Calculated properties

- Cs2GaSbBr6 in Fm-3m, No. 225: DFT-HSE06 calculated band gap 0.26 eV
- VTcCl6 in P-31m, No. 162: r²SCAN+U+rVV10 formation energy -1.16 eV/atom
- TaWC2 in R3m: DFT-r2SCAN volume 10.8 Å³/atom
- HgMn3O6 in P2/m, No. 10: r²SCAN+U density 6.03 g/cm³, energy above competing phases 69 meV/atom, states at Fermi level 0.06 per eV per atom